Computed values

We ran HSE06 on Ge on P's site in zinc-blende GaP (space group F-43m) (charge 0, spin 1/2, about C1 symmetry, nucleus: P with 4 Ga at 2.36 to 2.39 Å, 3.8 Å from the atom with the most spin) (remark: sensitive to the k-mesh; the isotropic part lacks core polarization) and found that its weakest principal phosphorus-31 hyperfine coupling is 12.8 MHz, its intermediate-magnitude principal value of the ³¹P hyperfine tensor is 13.9 MHz and its ³¹P principal hyperfine coupling constant (largest in magnitude) is 82.1 MHz.